r²SCAN+D3(BJ) run on C8H4F2O2 [No. 15] finished: average F-site bond length (first coordination sphere) = 1.337 Å
HSE06+D3 run on C14F8S2 [No. 14] finished: average F-site bond length (first coordination sphere) = 1.334 Å
r²SCAN+rVV10 run on GeFBr [C2/m] finished: average F-site bond length (first coordination sphere) = 1.870 Å
rVV10 run on C5F2BrI2N [No. 14] finished: average F-site bond length (first coordination sphere) = 1.350 Å
HSE06+D3 run on C6F6 [No. 14] finished: average F-site bond length (first coordination sphere) = 1.331 Å